Simulation summary

- Cs2Ce2Se3S (space group P3m1): r2SCAN+rVV10 Cs 5p PDOS per atom integrated over occupied states 6.0, Cs 5p-band center vs. VBM (occupied states) -9.46 eV, Ce 5d PDOS per atom integrated over occupied states 1.7, Ce 4f PDOS per atom integrated over occupied states 1.2, Ce 4f-band center vs. VBM (occupied states) -0.25 eV, Se 4p PDOS per atom integrated over occupied states 4.8
- TaNiRhCu (space group I-4m2): r2SCAN meta-GGA Cu 3d PDOS per atom integrated over occupied states 9.7, copper 3d band centre (filled states only, Fermi level at zero) -3.28 eV
- monoclinic Li$_2$Pb(OH)$_6$ (space group P2$_1$/c, monoclinic): r2SCAN meta-GGA H 1s PDOS per atom integrated over occupied states 0.3, H 1s-band center vs. VBM (occupied states) -4.70 eV
- tetragonal Ca$_2$Zn$_4$AlGe$_3$ (space group P$\bar{4}$m2, tetragonal): r2SCAN meta-GGA Zn 3d PDOS per atom integrated over occupied states 10, zinc 3d band centre (filled states only, Fermi level at zero) -8.01 eV, Al 3p PDOS per atom integrated over occupied states 2.8, aluminum 3p band centre (filled states only, Fermi level at zero) -3.55 eV, Ge 4s PDOS per atom integrated over occupied states 1.7, germanium 4s band centre (filled states only, Fermi level at zero) -9.04 eV
- orthorhombic C$_2$H$_6$Br$_3$InSe (space group Pnma, orthorhombic): r2SCAN+rVV10 Se 4p PDOS per atom integrated over occupied states 3.8, Br 4p PDOS per atom integrated over occupied states 5.4, Br 4p-band center vs. VBM (occupied states) -1.05 eV
- monoclinic Pd$_5$Ag$_2$Bi$_2$ (space group C2/m, monoclinic): r2SCAN meta-GGA Bi 6p PDOS per atom integrated over occupied states 3.1, bismuth 6p band centre (filled states only, Fermi level at zero) -3.75 eV
- CaBi6O4(PO4)4 (space group P-1): r2SCAN meta-GGA O 2p PDOS per atom integrated over occupied states 5.0, O 2p-band center vs. VBM (occupied states) -2.68 eV
- Y4FeGa12 (space group Im-3m): r2SCAN meta-GGA Ga 4p PDOS per atom integrated over occupied states 2.0, gallium 4p band centre (filled states only, Fermi level at zero) -3.37 eV
- monoclinic C$_2$H$_4$LiN$_5$O$_6$ (space group C2/c, monoclinic): r2SCAN+rVV10 H 1s PDOS per atom integrated over occupied states 0.4, H 1s-band center vs. VBM (occupied states) -5.87 eV
- CmTlPo2 (space group R-3m): r2SCAN+rVV10 Cm 6d orbital occupancy per atom 1.9, centroid of the occupied Cm 6d PDOS (VBM set to zero) -3.05 eV, Cm 5f orbital occupancy per atom 7.1, centroid of the occupied Cm 5f PDOS (VBM set to zero) -4.09 eV, Tl 6s PDOS per atom integrated over occupied states 1.9, Tl 6s-band center vs. VBM (occupied states) -5.47 eV
- triclinic C$_{22}$H$_{30}$N$_{12}$NiO$_8$ (space group P$\bar{1}$, triclinic): r2SCAN+rVV10 Ni 3d PDOS per atom integrated over occupied states 8.3, Ni 3d-band center vs. VBM (occupied states) -1.70 eV, C 2p PDOS per atom integrated over occupied states 2.6, C 2p-band center vs. VBM (occupied states) -6.05 eV, O 2p PDOS per atom integrated over occupied states 4.8, O 2p-band center vs. VBM (occupied states) -4.73 eV
- TiRhPdCu (space group F-43m): r2SCAN meta-GGA Cu 3d PDOS per atom integrated over occupied states 9.7, copper 3d band centre (filled states only, Fermi level at zero) -2.72 eV